| Formula | Space group | Case | Theory | Remark | Result |
|---|---|---|---|---|---|
| V2TeO6 | P4_2/mnm, No. 136 | - | PBE+U | - | a-axis lattice constant 4.662 Å; lattice constant c 9.303 Å |
| B11 TiCu | - | - | DFT-LDA | - | density of states N(E) averaged over approximately EF ± 0.2 eV 0.586 states/eV per atom; avg. Fermi velocity vF 4.058 10⁵ m/s |
| Al2InGaTeSe3 | - | 2D slab, under an in-plane biaxial strain of +2% | DFT-LDA | - | E(ε) − E(0) 6.624 meV atom⁻¹; average in-plane stress (tensile positive) 1.592 N/m |
| HfTaTi2O8 | Pmmm, No. 47 | +1% biaxial strain parallel to (001) | r²SCAN | - | longest Ti–neighbour distance in the first coordination sphere 2.070 Å; lattice strain Δd/d0 of the (001) planes -0.443 % |
| RbAgO | I4/mmm | -0.5% biaxial strain in the (001) plane | r²SCAN | doubtful | direction-averaged hole mass mh (harmonic mean) 3.880 m₀ |
| α-BiB3O6 | - | - | GGA-PBE | - | minimum optical phonon frequency ω_min at the Γ point (imaginary modes negative) 109.7 cm⁻¹ |
| Hf2Ti4C3N3 | Cm, No. 8 | - | GGA-PBEsol | - | ΔEf -1.4 eV/atom |
| Ag2CuIn | Pmn2_1, No. 31 | - | GGA-PBEsol | - | density of states N(E) averaged over approximately EF ± 0.2 eV 0.316 states/eV per atom |